At the DFT (PBEsol) level, C2GeSi2Sn [#8] (under biaxial strain of -1.5% in the (100) plane) shows a DOS within ~0.2 eV of E_F of 0.127 states/eV per atom, an energy relative to the unstrained structure of 5.852 meV atom⁻¹ and a mean in-plane stress (negative in compression) of -4.140 GPa.